Computed values

| compound | space group | system | functional | remark | surface energy [J/m2] |
|---|---|---|---|---|---|
| RhPt(110) slab | I4<sub>1</sub>/amd, tetragonal | thickness t = 9.5 Å | r²SCAN+SOC | - | 2.35 |
| La5P4Sb | C2/m | (100) surface, 12.4 Å film | HSE06 | doubtful: it includes the strain energy of another functional's geometry | 1.40 |
| Y<sub>2</sub>C electride(10-11) slab | R-3m, rhombohedral | thickness t = 15.2 Å | optB86b-vdW | doubtful: it includes the strain energy of another functional's geometry | 1.34 |
| AgCu5 | Cmmm | (010) surface, 16.4 Å film | r²SCAN+SOC | doubtful: it includes the strain energy of another functional's geometry | 1.85 |
| AuAg<sub>3</sub>(110) slab | Cmcm, orthorhombic | thickness t = 9.9 Å | PBEsol | - | 1.32 |
| Mo<sub>2</sub>AlC(11-20) slab | R3m, rhombohedral | thickness t = 4.5 Å | HISS | doubtful: it includes the strain energy of another functional's geometry | 2.67 |
| K<sub>2</sub>Li<sub>2</sub>ThS<sub>4</sub>(010) slab | C2/m, monoclinic | thickness t = 6.2 Å | HSE06 | - | 0.70 |
| ScSbSe | P4/nmm | (110) surface, 5.4 Å film | HSE06 | doubtful: it includes the strain energy of another functional's geometry | 0.43 |
| RbIn<sub>4</sub>I<sub>5</sub>(100) slab | I4/m, tetragonal | thickness t = 10.9 Å | r²SCAN | - | 0.08 |
| La<sub>3</sub>Au<sub>4</sub>Sn<sub>2</sub>(010) slab | C2/m, monoclinic | thickness t = 4.7 Å | PBEsol | - | 1.09 |
| Zr<sub>3</sub>VIn<sub>2</sub>C<sub>2</sub>(11-20) slab | P3m1, trigonal | thickness t = 8.1 Å | HSE06 | doubtful: it includes the strain energy of another functional's geometry | 2.00 |
| CaPdPtGe2 | P4/nmm | (100) surface, 8.6 Å film | LDA | doubtful: it includes the strain energy of another functional's geometry | 1.25 |
| SrMoO<sub>4</sub>(001) slab | P2<sub>1</sub>/c, monoclinic | thickness t = 3.5 Å | PBEsol | - | 0.34 |
| Fe<sub>6</sub>Ge<sub>2</sub>P(10-10) slab | P-62m, hexagonal | thickness t = 5.5 Å | HSE06 | doubtful: it includes the strain energy of another functional's geometry | 1.19 |
| V3Mo2Rh | P4/mmm | (101) surface, 8.6 Å film | PBEsol | - | 3.07 |
| Ca2Mg4Zn | R-3m | (0001) surface, 22.2 Å film | r²SCAN | - | 0.64 |
| CdAlSbS(11-20) slab | R3m, rhombohedral | thickness t = 4.3 Å | HISS | doubtful: it includes the strain energy of another functional's geometry | 0.41 |
| Mg<sub>3</sub>ZrCu<sub>4</sub>(10-10) slab | R-3m, rhombohedral | thickness t = 6.4 Å | HISS | doubtful: it includes the strain energy of another functional's geometry | 1.44 |
| IrCo<sub>4</sub>Ni<sub>3</sub>(11-20) slab | P3m1, trigonal | thickness t = 3.8 Å | BLYP | doubtful: it includes the strain energy of another functional's geometry | 1.99 |
| IrPTe | Pbca | (001) surface, 18.3 Å film | PET-MAD-S 1.6 (machine-learned potential) | - | 0.74 |
| MgYSc<sub>4</sub>(110) slab | P4/mmm, tetragonal | thickness t = 9.4 Å | r²SCAN | - | 1.11 |
| KNO<sub>2</sub>(001) slab | P2<sub>1</sub>/c, monoclinic | thickness t = 13.4 Å | r²SCAN | - | 0.14 |
| B2 NpAs(110) slab | - | thickness t = 7.3 Å | r²SCAN | doubtful: it includes the strain energy of another functional's geometry | 0.62 |
| Ag2CdGeSe2Te2 | Fmm2 | (110) surface, 6.1 Å film | LDA | doubtful: it includes the strain energy of another functional's geometry | 0.55 |
| CoNiAs | F-43m | (110) surface, 9.5 Å film | r²SCAN | - | 1.48 |
| Co<sub>4</sub>Pt<sub>3</sub>Ni(010) slab | Immm, orthorhombic | thickness t = 5.6 Å | PBEsol | - | 2.63 |
| BeCdSe<sub>2</sub>(100) slab | Pna2<sub>1</sub>, orthorhombic | thickness t = 13.5 Å | HSE06 | - | 0.34 |
| Sc<sub>3</sub>Cu(010) slab | Immm, orthorhombic | thickness t = 9.5 Å | r²SCAN+D3(BJ) | - | 1.41 |
| MoFe<sub>4</sub>(110) slab | I4/m, tetragonal | thickness t = 9.0 Å | r²SCAN | doubtful: it includes the strain energy of another functional's geometry | 2.81 |
| La2RhSn4 | Amm2 | (010) surface, 4.6 Å film | HSE06 | doubtful: it includes the strain energy of another functional's geometry | 0.99 |
| CuBiO<sub>3</sub>(001) slab | P2<sub>1</sub>/c, monoclinic | thickness t = 8.4 Å | HSE06 | - | 0.26 |
| CuGeO<sub>3</sub>(010) slab | P2<sub>1</sub>/c, monoclinic | thickness t = 13.5 Å | r²SCAN | doubtful: two programs disagree under PBEsol | 1.32 |